With r2SCAN, we obtain for an In atom (bonded to 5 O; 2.57 Å from the defect) at an O vacancy holding two H (charge +2; as one H on metal and a hydroxyl; the missing O was bonded to 3 Zn; nearest metals Zn at 1.8 Å, Zn at 2.2 Å, Zn at 2.5 Å, Zn at 3.2 Å and In at 3.7 Å) in a-InGaZnO₄ cooled at a rate of 270 × 10¹² K/s (remark: not checked against measurements; a learned potential made the glass; without the cell's charged background, about 0.2 eV higher per unit of positive charge; with the core hole its sign may differ) an initial-state In 1s binding-energy shift (relative to its element's mean in the defect-free film) of 0.18 eV and an initial-state In 1s binding-energy shift (relative to the same atom without the defect) of 0.40 eV. With r2SCAN, we obtain for an In atom (bonded to 6 O; 3.53 Å from the defect) at an O vacancy (charge +2; the missing O was bonded to 2 In, 1 Ga and 1 Zn; nearest metals Zn at 2.5 Å, In at 2.8 Å, Ga at 2.8 Å, In at 3.3 Å and In at 3.5 Å) in a-InGaZnO (In:Ga:Zn = 3:2:1) (remark: not checked against measurements; a learned potential made the glass; includes a lasting rearrangement of the glass; without the cell's charged background, about 0.2 eV higher per unit of positive charge; with the core hole its sign may differ) an initial-state In 1s binding-energy shift (relative to its element's mean in the defect-free film) of -0.29 eV and an initial-state In 1s binding-energy shift (relative to the same atom without the defect) of 0.03 eV. With r2SCAN, we obtain for an In atom (neighbours O at 2.13, 2.17, 2.17, 2.17, 2.22 and 2.27 Å; nearest metal Zn at 2.91 Å) in amorphous In-Ga-Zn oxide (In:Ga:Zn = 3:1:2) (defect-free, quenched sample 2) (remark: not checked against measurements; a learned potential made the glass) an initial-state In 1s binding-energy shift (relative to its element's mean in the defect-free film) of -0.26 eV. Calculations on an In atom (bonded to 5 O and 1 H; to 6 O without the defect; 2.02 Å from the defect) at an O vacancy holding two H (charge 0; as two H on metals; the missing O was bonded to 4 In; nearest metals In at 1.9 Å, In at 2.4 Å, In at 2.6 Å, In at 3.5 Å and In at 3.6 Å) in a-InGaZnO (In:Ga:Zn = 2:1:1) with r2SCAN (remark: not checked against measurements; a learned potential made the glass; includes a lasting rearrangement of the glass; with the core hole its sign may differ) yield an initial-state In 1s binding-energy shift (relative to its element's mean in the defect-free film) of 0.57 eV and an initial-state In 1s binding-energy shift (relative to the same atom without the defect) of 0.82 eV. With r2SCAN, we obtain for an In atom (bonded to 4 O; to 5 O without the defect; 3.74 Å from the defect) at an O vacancy (charge +2; the missing O was bonded to 2 In, 1 Ga and 1 Zn; nearest metals Zn at 2.0 Å, In at 2.3 Å, In at 2.4 Å, Ga at 2.5 Å and Ga at 2.7 Å) in a-InGaZnO (In:Ga:Zn = 4:2:3) (remark: not checked against measurements; a learned potential made the glass; without the cell's charged background, about 0.2 eV higher per unit of positive charge; with the core hole its sign may differ) an initial-state In 1s binding-energy shift (relative to its element's mean in the defect-free film) of 0.63 eV and an initial-state In 1s binding-energy shift (relative to the same atom without the defect) of -0.01 eV. Calculations on an In atom (bonded to 5 O; 3.31 Å from the defect) at interstitial H (charge -1; as H on metal; nearest metals Zn at 1.8 Å, In at 1.9 Å, Zn at 2.4 Å, In at 3.3 Å and Zn at 3.4 Å) in a-InGaZnO (In:Ga:Zn = 2:1:2) with r2SCAN (remark: not checked against measurements; a learned potential made the glass; usually not the lowest form at this charge; without the cell's charged background, about 0.2 eV higher per unit of positive charge; with the core hole its sign may differ) yield an initial-state In 1s binding-energy shift (relative to its element's mean in the defect-free film) of 0.17 eV and an initial-state In 1s binding-energy shift (relative to the same atom without the defect) of -0.04 eV. Calculations on an In atom (bonded to 5 O; 3.89 Å from the defect) at an O vacancy (charge +2; the missing O was bonded to 4 In; nearest metals In at 2.2 Å, In at 2.5 Å, In at 2.6 Å, In at 2.6 Å and In at 3.7 Å) in a-InGaZnO (In:Ga:Zn = 10:1:1) with r2SCAN (remark: not checked against measurements; a learned potential made the glass; without the cell's charged background, about 0.2 eV higher per unit of positive charge; with the core hole its sign may differ) yield an initial-state In 1s binding-energy shift (relative to its element's mean in the defect-free film) of 0.00 eV and an initial-state In 1s binding-energy shift (relative to the same atom without the defect) of -0.04 eV. With r2SCAN, we obtain for an In atom (bonded to 5 O; to 6 O without the defect; 2.60 Å from the defect) at an O vacancy (charge +2; the missing O was bonded to 3 In and 1 Zn; nearest metals In at 2.3 Å, In at 2.3 Å, Zn at 2.6 Å, In at 2.6 Å and In at 3.7 Å) in a-InGaZnO (In:Ga:Zn = 5:1:3) (remark: not checked against measurements; a learned potential made the glass; without the cell's charged background, about 0.2 eV higher per unit of positive charge; with the core hole its sign may differ) an initial-state In 1s binding-energy shift (relative to its element's mean in the defect-free film) of 0.46 eV and an initial-state In 1s binding-energy shift (relative to the same atom without the defect) of 0.25 eV. Calculations on an In atom (bonded to 5 O; to 6 O without the defect; 2.34 Å from the defect) at an O vacancy (charge 0; the missing O was bonded to 2 In and 2 Zn; nearest metals Zn at 1.6 Å, In at 2.0 Å, Zn at 2.1 Å, In at 2.3 Å and Zn at 3.4 Å) in amorphous indium-zinc oxide (1:1 In:Zn) with r2SCAN (remark: not checked against measurements; a learned potential made the glass; it may ionize in a larger cell; with the core hole its sign may differ) yield an initial-state In 1s binding-energy shift (relative to its element's mean in the defect-free film) of 0.41 eV and an initial-state In 1s binding-energy shift (relative to the same atom without the defect) of 0.28 eV. With r2SCAN, we obtain for an In atom (bonded to 5 O; 3.43 Å from the defect) at interstitial H (charge -1; as a hydroxyl; nearest metals Zn at 2.5 Å, Zn at 2.6 Å, Ga at 2.9 Å, In at 3.4 Å and Ga at 3.5 Å) in a-InGaZnO (In:Ga:Zn = 1:1:2) (remark: not checked against measurements; a learned potential made the glass; metals trap two of the electrons, and in HSE06 such forms are almost never as stable as charge +1; without the cell's charged background, about 0.2 eV higher per unit of positive charge; with the core hole its sign may differ) an initial-state In 1s binding-energy shift (relative to its element's mean in the defect-free film) of -0.04 eV and an initial-state In 1s binding-energy shift (relative to the same atom without the defect) of -0.03 eV. Calculations on an In atom (bonded to 5 O; 3.86 Å from the defect) at an O vacancy (charge 0; the missing O was bonded to 1 In and 2 Ga; nearest metals Ga at 1.6 Å, Ga at 1.8 Å, In at 2.2 Å, Ga at 3.2 Å and Ga at 3.5 Å) in amorphous indium-gallium oxide (1:2 In:Ga) with r2SCAN (remark: not checked against measurements; a learned potential made the glass; with the core hole its sign may differ) yield an initial-state In 1s binding-energy shift (relative to its element's mean in the defect-free film) of -0.24 eV and an initial-state In 1s binding-energy shift (relative to the same atom without the defect) of 0.18 eV. With r2SCAN, we obtain for an In atom (bonded to 4 O and 1 H; to 6 O without the defect; 2.00 Å from the defect) at an O vacancy holding one H (charge -1; as H on metal; the missing O was bonded to 4 In; nearest metals In at 1.7 Å, In at 2.2 Å, In at 2.3 Å, In at 2.6 Å and In at 3.7 Å) in amorphous In-Ga-Zn oxide (In:Ga:Zn = 5:1:6) (remark: not checked against measurements; a learned potential made the glass; it may ionize in a larger cell; metals trap two of the electrons, and in HSE06 such forms are almost never as stable as charge +1; without the cell's charged background, about 0.2 eV higher per unit of positive charge; with the core hole its sign may differ) an initial-state In 1s binding-energy shift (relative to its element's mean in the defect-free film) of 0.35 eV and an initial-state In 1s binding-energy shift (relative to the same atom without the defect) of 0.28 eV. Calculations on an In atom (neighbours O at 2.00, 2.05 and 2.14 Å; H at 1.71 Å; nearest metal In at 3.19 Å; 1.71 Å from the defect) at interstitial H (charge -1; as H on metal; nearest metals In at 1.7 Å, In at 2.0 Å, Ga at 3.2 Å, Ga at 3.5 Å and In at 3.5 Å) in amorphous indium-gallium oxide (1:1 In:Ga) with r2SCAN (remark: not checked against measurements; a learned potential made the glass; usually not the lowest form at this charge; includes a lasting rearrangement of the glass; without the cell's charged background, about 0.2 eV higher per unit of positive charge; with the core hole its sign may differ) yield an initial-state In 1s binding-energy shift (relative to its element's mean in the defect-free film) of 0.08 eV and an initial-state In 1s binding-energy shift (relative to the same atom without the defect) of 0.57 eV. With r2SCAN, we obtain for an In atom (bonded to 5 O; 2.89 Å from the defect) at interstitial H (charge +1; as a hydroxyl; nearest metals Ga at 2.4 Å, Zn at 2.4 Å, Ga at 2.6 Å, In at 2.9 Å and Ga at 3.1 Å) in a-InGaZnO (In:Ga:Zn = 1:3:6) (remark: not checked against measurements; a learned potential made the glass; without the cell's charged background, about 0.2 eV higher per unit of positive charge; with the core hole its sign may differ) an initial-state In 1s binding-energy shift (relative to its element's mean in the defect-free film) of 0.32 eV and an initial-state In 1s binding-energy shift (relative to the same atom without the defect) of 0.10 eV. With r2SCAN, we obtain for an In atom (bonded to 6 O; 3.84 Å from the defect) at an O vacancy holding one H (charge -1; as H on metal; the missing O was bonded to 3 In and 1 Zn; nearest metals Zn at 1.6 Å, In at 2.1 Å, In at 2.2 Å, In at 3.6 Å and In at 3.7 Å) in a-InGaZnO (In:Ga:Zn = 4:1:1) (remark: not checked against measurements; a learned potential made the glass; it may ionize in a larger cell; metals trap two of the electrons, and in HSE06 such forms are almost never as stable as charge +1; includes a lasting rearrangement of the glass; without the cell's charged background, about 0.2 eV higher per unit of positive charge; with the core hole its sign may differ) an initial-state In 1s binding-energy shift (relative to its element's mean in the defect-free film) of -0.10 eV and an initial-state In 1s binding-energy shift (relative to the same atom without the defect) of 0.13 eV.